First-principles data

Formula  Space group  Theory  Result
Na4Pu3WN8  C2/m, No. 12  HSE06  calculated band gap 0.00 eV
ZrVZn4  F-43m, No. 216  r²SCAN  nearest neighbours (Zn–Zn) 2.53 Å; nearest neighbours (V–Zn) 2.97 Å; nearest neighbours (Zr–Zn) 2.97 Å
La4MgZn  P4/mmm, No. 123  r²SCAN  quadrupole coupling size (Zn) 4.99 MHz; highest NQR line (Zn) 1.50 MHz
Y2TeS  R3m  HSE06  calculated band gap 0.00 eV